When beta-gallium monosulfide (ε_[0001] = +1.5%, uniaxial) is calculated with r2SCAN+D4, the E_strained − E_unstrained is 0.672 meV atom⁻¹ and the uniaxial stress σ (positive in tension) is 0.554 GPa.
When Ba2Ta2O7 (Imma) (+1.2% shear strain between [001] and [010]) is calculated with vdW-DF2, the E_strained − E_unstrained is 0.624 meV atom⁻¹ and the shear stress σs is 1.055 GPa.
We ran GFN1-xTB (tight binding) on cubic Be3HgTe4 (P-43m, no. 215) (-1.5% biaxial strain parallel to (110)) and found that its E_strained − E_unstrained is 5.405 meV atom⁻¹ and its mean biaxial stress (tension positive) is -2.445 GPa.
When Sn3Si2Ge (Imm2) (-1.5% biaxial strain in the (001) plane, other dimensions held) is calculated with DFT-PBEsol, the E_strained − E_unstrained is 5.452 meV atom⁻¹ and the mean biaxial stress (tension positive) is -2.197 GPa.
We ran DFT (r2SCAN) on orthorhombic ordered In0.25Al0.75Sb (Pmm2, no. 25) (ε_[100] = +0.8%, uniaxial) and found that its E_strained − E_unstrained is 0.480 meV atom⁻¹ and its uniaxial stress σ (positive in tension) is 0.621 GPa.
We ran DFT (r2SCAN) on tetragonal AlCuInLiTe4 (I-4, no. 82) (ε_[110] = +3%, uniaxial) and found that its E_strained − E_unstrained is 4.006 meV atom⁻¹ and its uniaxial stress σ (positive in tension) is 1.391 GPa.
We ran vdW-DF3-opt1 on 9R-barium ruthenium trioxide (ε_[11-20] = -3.6%, uniaxial) and found that its E_strained − E_unstrained is 9.022 meV atom⁻¹ and its uniaxial stress σ (positive in tension) is -5.914 GPa.
We ran DFT (LDA) on BeZnSTe (R3m) (+1.6% uniaxial strain along [0001]) and found that its E_strained − E_unstrained is 2.031 meV atom⁻¹ and its uniaxial stress σ (positive in tension) is 2.059 GPa.
When ZrTiS4 (P-3m1) (-1.5% biaxial strain in the (0001) plane) is calculated with r2SCAN+rVV10, the E_strained − E_unstrained is 5.574 meV atom⁻¹ and the mean biaxial stress (tension positive) is -2.781 GPa.
We ran PET-MAD-S 1.6+D3(BJ) (machine-learned potential) on Li2CaMgBr4Cl2 (P1) (-1% uniaxial strain along [010]) and found that its E_strained − E_unstrained is 0.276 meV atom⁻¹ and its uniaxial stress σ (positive in tension) is -0.380 GPa.
We ran PET-MAD-S 1.6+D3(BJ) (machine-learned potential) on SrCu2Te2 (I4/mmm) (-1.2% uniaxial strain along [100]) and found that its E_strained − E_unstrained is 1.088 meV atom⁻¹ and its uniaxial stress σ (positive in tension) is -1.249 GPa.
We ran PET-MAD-S 1.6+D3(BJ) (machine-learned potential) on ScAl4N5 (I-4m2) (-0.75% uniaxial strain along [100]) and found that its E_strained − E_unstrained is 0.590 meV atom⁻¹ and its uniaxial stress σ (positive in tension) is -2.287 GPa.